First-principles data

## trigonal MnPd₂O₆ (space group P3̄1m)
r2SCAN+rVV10 shifted to the HSE06 gap results
lowest photon energy with direct absorption coefficient α_dir ≥ 1 μm⁻¹: 3.10 eV
calculated onset energy in excess of the band gap Eg: 0.51 eV
lowest photon energy with direct absorption coefficient α_dir ≥ 10 μm⁻¹: 3.36 eV
absorption coefficient at 589 nm from direct transitions: 0.00 per μm
ideal solar conversion efficiency of a 0.5 micron thick PV cell without phonon-assisted absorption: 2.8 %

## BaMgGeS4 (space group P21/m)
r2SCAN+rVV10 shifted to the HSE06 gap results
lowest photon energy with direct absorption coefficient α_dir ≥ 1 μm⁻¹: 3.25 eV
calculated onset energy in excess of the band gap Eg: 0.38 eV
lowest photon energy with direct absorption coefficient α_dir ≥ 10 μm⁻¹: 4.36 eV
absorption coefficient at 589 nm from direct transitions: 0.00 per μm
ideal solar conversion efficiency of a 0.5 micron thick PV cell without phonon-assisted absorption: 2.0 %

## tetragonal ThV₄O₁₂ (space group I4₁/acd)
r2SCAN shifted to the HSE06 gap results
lowest photon energy with direct absorption coefficient α_dir ≥ 1 μm⁻¹: 4.26 eV
calculated onset energy in excess of the band gap Eg: 0.01 eV
lowest photon energy with direct absorption coefficient α_dir ≥ 10 μm⁻¹: 4.46 eV
absorption coefficient at 589 nm from direct transitions: 0.00 per μm
ideal solar conversion efficiency of a 0.5 micron thick PV cell without phonon-assisted absorption: 0.0 %

## monoclinic DyWO₄Cl (space group C2/m)
r2SCAN shifted to the HSE06 gap results
remark: 4f levels left out
lowest photon energy with direct absorption coefficient α_dir ≥ 1 μm⁻¹: 5.15 eV
calculated onset energy in excess of the band gap Eg: 0.67 eV
lowest photon energy with direct absorption coefficient α_dir ≥ 10 μm⁻¹: 5.82 eV
absorption coefficient at 589 nm from direct transitions: 0.00 per μm
ideal solar conversion efficiency of a 0.5 micron thick PV cell without phonon-assisted absorption: 0.0 %